First-principles data

1. AgSbTe2 (R-3m), neutral Te-on-Ag antisite, 28-atom cell: LDA near-Fermi-level density of states (DOS, window half-width ≈ 0.4 eV) 0.354 states/eV per atom
2. Sn2S3Se (#8): r²SCAN+D3(BJ) ΔH_f -0.54 eV atom⁻¹
3. BaSrHfTiO6 (#25): MACE-MPA-0 (machine-learned potential) mean atomic volume 13.8 A^3/atom
4. In4GaSb5 (#160): PBE+D3(BJ) (remark: doubtful: it includes the strain energy of another functional's geometry) ΔH_f -0.03 eV atom⁻¹